Computed values

1. (100) Au3InSn surface (space group Pmmn), 3.7 Å thin film: SevenNet-l3i5 (machine-learned potential) surface energy 0.45 J/m2
2. (11-20) InSbSn surface (space group P63mc), 4.2 Å thin film: DFT (PBEsol) surface energy 0.43 J/m2
3. (001) AsPtSb surface (space group P21/c), 9.4 Å thin film: HISS (remark: doubtful: it includes the strain energy of another functional's geometry) surface energy 0.96 J/m2
4. (10-11) Ga2Ru2V3 surface (space group R-3m), 10.7 Å thin film: DFT-LDA (remark: doubtful: it includes the strain energy of another functional's geometry) surface energy 3.07 J/m2
5. (110) cubic potassium hexafluorogermanate surface, 11.6 Å thin film: DFT-LDA (remark: doubtful: it includes the strain energy of another functional's geometry) surface energy 0.19 J/m2
6. (11-20) BaNbO6Rh surface (space group P312), 7.9 Å thin film: SevenNet-0 (machine-learned potential) surface energy 0.59 J/m2
7. (100) ordered AgTe0.5S0.5 surface (space group Cmc21), 6.7 Å thin film: DFT-LDA (remark: doubtful: it includes the strain energy of another functional's geometry) surface energy 0.33 J/m2
8. TiRh3 (space group P63/mmc), (10-11) surface, 9.5 Å film: HSE06 hybrid DFT (remark: doubtful: it includes the strain energy of another functional's geometry) surface energy 2.56 J/m2
9. (110) AlInN4Sc2 surface (space group P4mm), 4.5 Å thin film: DFT (PBEsol) surface energy 1.05 J/m2
10. (100) PdTa2 surface (space group Fmmm), 12.7 Å thin film: rev-vdW-DF2 (remark: doubtful: it includes the strain energy of another functional's geometry) surface energy 2.79 J/m2
11. trivanadium tetrasulfide (V3S4) (space group C2/m), (110) surface plane, 9.2 Å thin film: r2SCAN meta-GGA (remark: not the ground state; doubtful: it includes the strain energy of another functional's geometry) surface energy 0.81 J/m2
12. (100) CaCl2Cs2I2 surface (space group I4/mmm), 8.1 Å thin film: HSE03 (remark: doubtful: it includes the strain energy of another functional's geometry) surface energy 0.18 J/m2
13. Ti3IrCo2 (space group P-3m1), (10-10) surface, 11.0 Å film: DFT (PBEsol) surface energy 2.34 J/m2
14. (010) CoHfSi surface (space group Pnma), 9.5 Å thin film: vdW-DF-C09 (remark: doubtful: it includes the strain energy of another functional's geometry) surface energy 3.01 J/m2
15. (010) Al3Ni7 surface (space group C2/m), 3.6 Å thin film: DFT (PBEsol) surface energy 2.39 J/m2
16. (110) AgSc4Zn surface (space group P4/mmm), 4.6 Å thin film: r2SCAN+rVV10 surface energy 1.28 J/m2
17. (101) AgZr4 surface (space group I4/mmm), 9.4 Å thin film: rev-vdW-DF2 (remark: doubtful: it includes the strain energy of another functional's geometry) surface energy 1.90 J/m2
18. Ti3Ru2 (space group P4/mmm), (110) surface, 8.6 Å film: vdW-DF-cx (remark: doubtful: it includes the strain energy of another functional's geometry) surface energy 2.78 J/m2
19. titanium arsenide (TiAs) (space group P213), (001) surface plane, 10.0 Å thin film: r2SCAN meta-GGA surface energy 1.13 J/m2
20. (110) CoH6LaSr surface (space group F-43m), 7.7 Å thin film: rMS-RPBEl (remark: doubtful: it includes the strain energy of another functional's geometry) surface energy 0.64 J/m2
21. (001) SbSe8V4 surface (space group F-43m), 5.1 Å thin film: r2SCAN meta-GGA surface energy 0.20 J/m2
22. wurtzite CdSe (space group P63mc), (10-10) surface, 14.9 Å film: WC (remark: doubtful: it includes the strain energy of another functional's geometry) surface energy 0.29 J/m2
23. magnesium sesquicarbide (Mg2C3) (space group C2/m), (100) surface plane, 9.3 Å thin film: DFT-LDA (remark: doubtful: it includes the strain energy of another functional's geometry) surface energy 1.96 J/m2
24. gallium monoxide (GaO) (space group P41212), (001) surface plane, 11.2 Å thin film: MACE-MPA-0 (machine-learned potential) surface energy 1.20 J/m2
25. (11-20) CSScY surface (space group P63mc), 3.5 Å thin film: PET-OMat-S (machine-learned potential) surface energy 1.08 J/m2
26. (10-10) NbNi2 surface (space group P63/mmc), 12.3 Å thin film: optB88-vdW (remark: doubtful: it includes the strain energy of another functional's geometry) surface energy 2.62 J/m2
27. (110) AsBSi2 surface (space group I-42d), 9.0 Å thin film: DFT (PBEsol) surface energy 1.64 J/m2
28. (100) AgIn5Sb surface (space group I4mm), 8.2 Å thin film: DFT (PBEsol) (remark: doubtful: the cells may differ in a second way, such as a distortion that only some of them made, so their differences needn't come from the stated change) surface energy 0.49 J/m2
29. (100) IrLaP2Ru surface (space group P4/nmm), 8.4 Å thin film: DFT (PBEsol) surface energy 1.62 J/m2
30. (11-20) AuC2GaTi4 surface (space group P-6m2), 4.6 Å thin film: DFT (PBEsol) surface energy 2.43 J/m2
31. (110) Co3Fe5NiPt surface (space group P4mm), 3.8 Å thin film: DFT (PBEsol) surface energy 2.51 J/m2
32. TaAuAl (space group P4/nmm), (100) surface, 8.5 Å film: r2SCAN+SOC surface energy 1.99 J/m2